PET-MAD-S 1.6 (machine-learned potential) gives V<sub>4</sub>Rh<sub>4</sub>Ga<sub>2</sub>BiSb (space group I-4, no. 82) a Voigt–Reuss–Hill shear modulus of 41.75 GPa, a polycrystalline Young's modulus (Hill) of 114.7 GPa, a C<sub>11</sub> of 202.8 GPa, a C<sub>12</sub> of 124.6 GPa, a C<sub>13</sub> of 125.1 GPa and a C<sub>33</sub> of 211.0 GPa.

SevenNet-l3i5 (machine-learned potential) gives LaTlSe2 (space group R-3m) a Voigt–Reuss–Hill shear modulus of 15.92 GPa, a polycrystalline Young's modulus (Hill) of 41.44 GPa, a C<sub>11</sub> of 62.02 GPa, a C<sub>12</sub> of 23.40 GPa, a C<sub>13</sub> of 24.18 GPa and a C<sub>33</sub> of 47.56 GPa.